compound, symmetry, system, theory, result
HfZrTiN3 (0 1 0), "Imm2, No. 44", t_film = 8.9 Å, r2SCAN, D(E) averaged from about 0.2 eV below to about 0.2 eV above EF 0.445 states/eV per atom
CoFe, -, "film with its surfaces parallel to the (110) planes, ≈8-Å-thick layer", PBEsol, D(E) averaged from about 0.2 eV below to about 0.2 eV above EF 0.705 states/eV per atom; spin polarisation in the vicinity of the Fermi level -56.04 %; maximum site-projected spin moment 2.831 μB